Computed values

When a Zn atom (bonded to 4 O; 2.16 Å from the defect) at an O vacancy (charge 0; the missing O was bonded to 1 In, 1 Ga and 1 Zn; nearest metals Zn at 2.2 Å, In at 2.2 Å, Ga at 2.6 Å, Zn at 3.2 Å and Zn at 3.3 Å) in amorphous InGaZnO4 of low density (5.53 g/cm³) is calculated with HSE06 on r2SCAN geometries (remark: such values missed their lab check; a learned potential made the glass; it may ionize in a larger cell), the quadrupole coupling C_Q of ⁶⁷Zn is -34.2 MHz.
When a surface Ir atom (bonded to 9 Ir, and to 2 C of the adsorbate; 0.2 Å above the adsorbate-free surface's top heavy atom) beside intact adsorbed CpH on clean Ir(111) surface (coverage 0.98 per nm²) is calculated with r2SCAN on r2SCAN+rVV10 geometries, the Bader charge of Ir (ground state) is 0.05 e and the Bader charge of Ir (with the core hole, counting its charge) is -0.11 e.
We ran HISS on amorphous In-Zn-O (In:Zn = 1:2) containing one interstitial H2 molecule (mean over sites beside voids, Fermi level at the conduction band minimum, against H2 gas) (remark: a learned potential made the glass; not checked against measurements) and found that its formation energy (charge 0, where H2 stays whole) is 0.31 eV.
When the aqueous cleavage of the Ge-Si bond of Ge(GeH3)(SiH3)(OH)-SiH3 (a cluster model of SiGe) by HF2⁻ (3 further explicit waters, etchant at 1 mol/L, direct path with no adduct) is calculated with r2SCAN-D4/SMD//B3LYP-D4 (remark: this method missed its lab check; no saddle was found, so a constrained structure stands in for it), the Gibbs energy of the first transition state relative to the separated reactants (Ge-F forms and Ge-Si breaks, 25 °C) is 142.2 kJ/mol.